transition-state theory on optB88-vdW//r2SCAN+rVV10 predicts that the reaction HfCl4 → HfCl3* + Cl* at a full inhibitor layer of 1,2,4-triazole (bound by triazole + OH* → C2H2N3* + H2O; 4.2 per nm²), less one molecule per cell, on a-HfO2 (6.7 OH/nm²) (in-plane cell area 1.19 nm², pressure of the gas 10 Pa) (remark: not checked against measurements; an unconfirmed saddle; one patch of a glass that a learned potential made; with estimated vibrations) has a Arrhenius activation energy of the reaction from the adsorbed state (250 °C) of 1.07 eV, a log10 of the rate constant of the reaction from the adsorbed state in s⁻¹ (250 °C) of 2.5, a log10 of the reverse rate constant in s⁻¹ (250 °C) of 2.8 and a log10 of the forward rate per site in s⁻¹, ignoring the reverse reaction (250 °C) of 2.3.
transition-state theory on optB88-vdW//r2SCAN+rVV10 gives the reaction Ru(chd)(CO)3 → Ru(chd)(CO)2* + CO* (Ru(chd)(CO)3 = tricarbonyl(1,3-cyclohexadiene)ruthenium) at a full inhibitor layer of trimethoxy(propyl)silane (bound by Si(nPr)(OMe)3 → SiC5H13O2* + CH3O*; 1.7 per nm²), less one molecule per cell, on clean TiN(100) surface (in-plane cell area 1.78 nm², pressure of the gas 10 Pa) (remark: not checked against measurements; with estimated vibrations) a Arrhenius activation energy of the reaction from the adsorbed state (250 °C) of 0.69 eV, a log10 of the rate constant of the reaction from the adsorbed state in s⁻¹ (250 °C) of 6.5, a log10 of the reverse rate constant in s⁻¹ (250 °C) of 8.6 and a log10 of the forward rate per site in s⁻¹, ignoring the reverse reaction (250 °C) of 1.0.